Simulation summary

## a single Co adatom at a B step (with a triangular microfacet) of Au(111)
r2SCAN+rVV10 results
shortest distance to an Au atom at the bottom of the step: 2.49 Å
Bader partial charge at the base of the step: 0.57 e
magnitude of the Hirshfeld spin moment at the step's foot: 2.14 μB